Computed values

| compound | system | theory | remark | integrated IR absorption intensity per cell, polarised along the surface normal [km/mol] |
|---|---|---|---|---|
| OH-terminated α-cristobalite SiO$_{2}$(101) with 4.9 single Si-OH groups per nm² | band of the O-H stretch of hydrogen-bonded OH bonded to Si (one mode per cell) at the reacting site before the step O-MoOCl3* + NH3 → O-MoOCl2(NH2)* + HCl (earlier: MoOCl4 binds at O-H and loses Cl as HCl), slab model with a cell area of 1.6 nm² | r2SCAN+rVV10 | not checked against measurements | 130 |